First-principles data

SevenNet-l3i5 (machine-learned potential) predicts that LaNi2PN (Cmcm, No. 63) has a Debye temperature from elastic constants of 382.5 K.